crystal  symmetry  system  theory  result
GeSi5  P-1  on the lattice of SnSi5  DFT-LDA  mean distance to the nearest neighbour 2.402 Å; mean distance from the Ge site to its 4 nearest neighbours 2.449 Å
ordered In$_{0.6}$Al$_{0.4}$As$_{0.4}$Sb$_{0.6}$  Imm2  -2.25% equibiaxial strain in (001), other strain components zero  GGA-PBE  mean distance to the nearest neighbour 2.639 Å; shortest distance from As to its first shell of neighbours 2.515 Å; longest distance from As to its first shell of neighbours 2.662 Å
ordered W$_{0.5}$Mo$_{0.5}$N  P3m1  +2% equibiaxial strain in (0001), other strain components zero  GGA-PBE  mean distance to the nearest neighbour 2.179 Å; shortest distance from N to its first shell of neighbours 2.157 Å; longest distance from N to its first shell of neighbours 2.271 Å
InScN2  Pna21  +2.4% uniaxial strain along [100], other dimensions held  GGA-PBEsol  mean distance to the nearest neighbour 2.122 Å; shortest distance from In to its first shell of neighbours 2.176 Å; longest distance from In to its first shell of neighbours 2.193 Å
Ni4 Pt1  R-3m  +2% equibiaxial strain in (0001), other strain components zero  GGA-PBE  mean distance to the nearest neighbour 2.524 Å; shortest distance from Pt to its first shell of neighbours 2.666 Å; longest distance from Pt to its first shell of neighbours 2.682 Å
Al1 As2 Sc1  P3m1  using the GaAlAs$_2$ cell parameters  GGA-PBE  mean distance to the nearest neighbour 2.441 Å; mean distance from the Sc site to its 4 nearest neighbours 2.541 Å
ordered W$_{0.5}$Mo$_{0.5}$O$_3$  Pm  strained +2.25% in shear between [100] and [010]  rev-vdW-DF2  mean distance to the nearest neighbour 1.787 Å; shortest distance from W to its first shell of neighbours 1.713 Å; longest distance from W to its first shell of neighbours 2.037 Å
Hf1 Se2  -  2D sheet  GGA-PBEsol  mean distance to the nearest neighbour 2.656 Å; height between the outermost atoms 3.141 Å; lattice constant a 3.710 Å; mean distance from the Hf site to its 6 nearest neighbours 2.656 Å
Ge1 Sc2 Se1 Te3  Imm2  uniaxial strain ∥ [001]: +1.5%, transverse dimensions constant  GGA-PBEsol  mean distance to the nearest neighbour 2.759 Å; shortest distance from Ge to its first shell of neighbours 2.576 Å; longest distance from Ge to its first shell of neighbours 3.257 Å
Al2 N1 P1  P3m1  using the Ga$_2$NP cell parameters  GGA-PBE  mean distance to the nearest neighbour 2.079 Å; mean distance from the Al site to its first shell of neighbours 2.165 Å
As1 In1 Pd5  P4/mmm  +3% equibiaxial strain in (001), other strain components zero  GGA-PBEsol  mean distance to the nearest neighbour 2.630 Å; shortest distance from Pd to its first shell of neighbours 2.536 Å; longest distance from Pd to its first shell of neighbours 2.906 Å
Ir1 Mo1 O5  Amm2  +2.4% equibiaxial strain in (001), other strain components zero  r²SCAN  mean distance to the nearest neighbour 1.917 Å; shortest distance from Ir to its first shell of neighbours 1.927 Å; longest distance from Ir to its first shell of neighbours 2.052 Å